Simulation summary

SiO₂ on (111) silicon, Si atom (bonded to 3 O at 1.63 to 1.64 Å and 1 Si at 2.38 Å; 1.4 Å from the defect's centre; 2.4 Å into the amorphous SiO2 from the interface) at an O vacancy (charge 0; 2.2 Å into the amorphous SiO2 from the interface) in a stack
functional: PBEsol ΔSCF on HSE06 geometries
remark: atoms' shifts narrowly missed their lab check; one small model of the interface; the frozen core made Si's shifts 12% too large in test molecules; includes this model's interface dipole
Si 2p core-level shift relative to the mean binding energy inside defect-free Si: 2.61 eV
initial-state Si 2p CLS vs. the mean line of the defect-free Si interior: 1.03 eV
core-hole relaxation contribution to the Si 2p photoelectron binding-energy shift, with zero at the mean line inside the defect-free silicon: 1.58 eV

4H-SiC(112̄0) with an overlayer of SiO₂, Si atom (bonded to 1 F at 1.59 Å and 3 C at 1.81 to 1.89 Å; bonded to the added F; 0.8 Å into the 4H-SiC from the interface) at a Si dangling bond (backed by three C) with added F (charge 0; 0.2 Å into the 4H-SiC from the interface) in a stack
functional: r2SCAN ΔSCF on HSE06 geometries
remark: atoms' shifts narrowly missed their lab check; one small model of the interface; the frozen core made Si's shifts 12% too large in test molecules
Si 2p binding energy shift with respect to the average in the interior of defect-free 4H-SiC: 0.54 eV

diamond cubic Si (Fd-3m), Al on Si's site next to interstitial F, charge 0, atom: Si with 1 F at 1.69 Å and 3 Si at 2.33 Å, 1.7 Å from the defect
functional: HSE06 ΔSCF on r2SCAN geometries
remark: such values missed their lab check; one k-point can split like atoms by about 0.3 eV; the frozen core may make Si's shifts 10 to 20% too large
ΔE_B(Si 2p) relative to the perfect crystal: 1.33 eV